[GGA-PBEsol] WGe2, (101) film, about 12 Å thick: average DOS within approximately ±0.2 eV of the Fermi level = 0.404 states/eV per atom
[GGA-PBEsol] Ag4Cu5, (001) film, about 12 Å thick ({531} on the underlying cubic axes), with Al for the outermost Ag: average DOS within approximately ±0.2 eV of the Fermi level = 0.355 states/eV per atom
[vdW-DF-cx] WCrN2 in R3m (remark: not the ground state): average DOS within approximately ±0.2 eV of the Fermi level = 0.807 states/eV per atom, mean Fermi velocity ⟨v_F⟩ = 2.390 10⁵ m/s, spin polarization P close to the Fermi level = 19.87 %, highest spin magnetic moment among all atomic sites = 2.094 μB
[v2-sregTM] Ir2Sc4Si in R-3m, (10-11) surface plane, 15.4 Å film: average DOS within approximately ±0.2 eV of the Fermi level = 0.643 states/eV per atom
[r²SCAN] Sn6Ru4Y in I-42m, (001) surface plane, 14.7 Å film: average DOS within approximately ±0.2 eV of the Fermi level = 0.438 states/eV per atom
[r²SCAN+SOC] Ta5Mo in C2/m, (100) surface, 9.8 Å film: average DOS within approximately ±0.2 eV of the Fermi level = 0.932 states/eV per atom
[GGA-PBEsol] AlRhIrMg in F-43m, (110) surface plane, 8.5 Å film (remark: doubtful): average DOS within approximately ±0.2 eV of the Fermi level = 0.613 states/eV per atom
[GGA-PBEsol] RhCaP in I41md: average DOS within approximately ±0.2 eV of the Fermi level = 0.448 states/eV per atom, Voigt–Reuss–Hill shear modulus = 39.55 GPa, VRH-averaged elastic modulus E = 106.0 GPa, elastic stiffness constant C11 = 158.0 GPa, elastic stiffness constant C12 = 60.55 GPa, elastic stiffness constant C13 = 93.39 GPa